DFT results

r²SCAN+U predicts that tetragonal KMnAuCl6 in I-4 has a density ρ of 3.25 g/cm³.